Simulation summary

crystal	case	functional	remark	segregation energy relative to a substitutional site in bulk Rh (negative = favorable segregation) [eV]
Zr at the fcc Rh Σ9 (221)[1-10] symmetric tilt GB	substituting on the most compressed Rh site, one solute atom per 0.87 nm²	DFT-r2SCAN	this method missed its lab check	0.09